Computed values

α-quartz SiO2(10-10) with 7.6 vicinal silanols per nm², Si atom (in C3H9Si; bonded to 3 C, and to O of the surface) of the adsorbed product of the step O-H* + SiMe3(NMe2) → O-SiMe3* + HNMe2, coverage 0.76 per nm² by HSE06 ΔSCF on r2SCAN+rVV10 geometries (remark: not checked against measurements; the product may have lower forms) -> ΔBE(Si 2p3/2) vs. Si bonded to N and 3 C in Me3SiNMe2(g) 0.70 eV
bare amorphous HfO2, ligand transfer O* + Hacac → O-H* + acac*, which hands acac to a top Hf atom (originally bonded to 5 O), 1.19 nm² cell by r2SCAN+rVV10 (remark: one patch of a glass that a learned potential made) -> length of the newly formed O-Hf bond in the product 2.13 angstrom, length of the newly formed H-O bond in the product 0.96 angstrom
surface reaction SiBr₂I(a) → SiBrI(a) + Br(a) on the Si termination of TiSi(210) (unit cell axes b < c < a) by harmonic transition-state theory on optB88-vdW//rev-vdW-DF2 (remark: the same calculation in rev-vdW-DF2 missed its lab check on barriers; the saddle is mainly another motion than the bond's breaking) -> log10 of the forward rate constant in s⁻¹ at 200 °C 11.9, log10 of the forward rate constant in s⁻¹ at 300 °C 12.0, log10 of the forward rate constant in s⁻¹ at 400 °C 12.1, 300 °C reverse rate constant per site at unit coverages, log10(k/s⁻¹) 9.4
ZrO2 (P42/nmc), tetragonal structure, in shear on (010) along [100], other stresses relaxed by r2SCAN meta-GGA (remark: past the first instability in r2SCAN) -> min. phonon freq. (10.5% shear strain, small-supercell q-points, excl. Γ acoustic modes, imaginary if < 0) -0.68 THz, min. phonon freq. (17.5% shear strain, small-supercell q-points, excl. Γ acoustic modes, imaginary if < 0) -3.45 THz
gas-phase oxidative addition TaHCp2 + H2 → TaH3Cp2 by collision theory for hard spheres 5 Å across (remark: not checked against measurements; no saddle was found, and the real rate may be far lower; the pair may lose H2 instead; needs a change of spin, so may be far slower; may be far slower at low pressure) -> upper limit of log10 of the reaction rate constant in cm³ per molecule per second (S = 0 pathway, 100 °C, P → ∞) -8.8, upper limit of log10 of the reaction rate constant in cm³ per molecule per second (S = 0 pathway, 200 °C, P → ∞) -8.8, upper limit of log10 of the reaction rate constant in cm³ per molecule per second (S = 0 pathway, 300 °C, P → ∞) -8.7, upper limit of log10 of the reaction rate constant in cm³ per molecule per second (S = 0 pathway, 400 °C, P → ∞) -8.7
molybdenum mononitride (Pnma), H diffusing interstitially, at the highest saddle for diffusion along [010], H next to 1 N, host N displaced off the lattice sites by r2SCAN meta-GGA -> shortest H-N interatomic distance 1.04 angstrom, off-center displacement of H from the vacancy at the nearest ideal N site 0.73 angstrom, H jump distance 1.69 angstrom
amorphous In-Ga-Zn oxide (In:Ga:Zn = 4:2:3), Zn atom (bonded to 4 O; 2.82 Å from the defect) at an O vacancy holding two H (charge +2; as one H on metal and a hydroxyl; the missing O was bonded to 3 In; nearest metals In at 2.1 Å, In at 2.5 Å, Zn at 2.8 Å, In at 2.9 Å and Zn at 3.4 Å) by r2SCAN meta-GGA (remark: such values missed their lab check; a learned potential made the glass) -> ⁶⁷Zn quadrupole coupling C_Q (eQV_zz/h) -19.4 MHz, EFG asymmetry parameter η 0.74
dissociation of adsorbed (CH₃)₂NNH₂ into adsorbed CH₃N(CH₂)NH₂ and H on Ir(111) by rev-vdW-DF2 -> transition-state C–H bond length for the bond being broken 1.52 angstrom, imaginary frequency of the transition state (magnitude, rigid slab) 791 1/cm, net Bader charge of the adsorbate at the transition state 0.34 e, ZPE correction to E_a,fwd -0.17 eV
AlN (wurtzite), Ca content 16.7% and Hf content 16.7% of cation sites, fully relaxed, single Al₃₂Ca₈Hf₈N₄₈ SQS, single domain by r2SCAN+rVV10 (remark: not checked against measurements) -> piezoelectric tensor component e33 1.74 C m⁻², piezoelectric tensor component e31 -0.73 C m⁻², piezoelectric tensor component e15 -0.32 C m⁻², thin-film piezoelectric stress constant e31,f (clamped) -1.63 C m⁻²
formation of the loosely bound complex GaCl(OH₂)⁻ and a free Cl atom by DEA to GaCl₂(OH₂) in the gas phase by ωB97M-V//ωB97X-D3(BJ) (remark: not checked against measurements) -> 0 K thermochemical limit for the reaction 1.99 eV
α-molybdenum disilicide, substitutional Ru impurity at the Mo site (Ru_Mo) by r2SCAN meta-GGA (remark: not checked against measurements) -> algebraically smallest eigenvalue of P_ij, the elastic dipole tensor (positive if the crystal expands) -6.5 eV, intermediate principal elastic dipole component (sign convention: positive = expansive) -1.2 eV, largest eigenvalue of the defect force-dipole tensor (positive when the defect expands the lattice) -1.2 eV
dication [Ir(NO₃)(H₂O)₅]²⁺ in water, octahedral, singlet, ligand bound by 1 O; ligand, in any protonation state: nitrate by B3LYP-D4/C-PCM with no outer waters -> largest harmonic wavenumber 3754 1/cm